Simulation summary

At the PET-MAD-S 1.6 (machine-learned potential) level, ScGaAlN3 (P3m1) ((0001) plane strained biaxially by +1.5%, remaining dimensions unchanged) shows a strain energy Es of 8.177 meV atom⁻¹ and an average in-plane normal stress (+ tensile, − compressive) of 8.807 GPa.
According to HISS+SOC, HfTiGe4 (Amm2) ((001) in-plane biaxial strain of -2.4%) has a N(E) within ~0.2 eV of EF of 0.220 states/eV per atom, a strain energy Es of 18.50 meV atom⁻¹ and an average in-plane normal stress (+ tensile, − compressive) of -7.724 GPa.
According to SevenNet-0 (machine-learned potential), NaRhF6 (R-3) has a lowest ω_opt(Γ) (< 0 if imaginary) of -74.08 cm^-1.
According to PBEsol+DMFT, VAu7 (Fm-3m) has a computed Eg of 0.00 eV.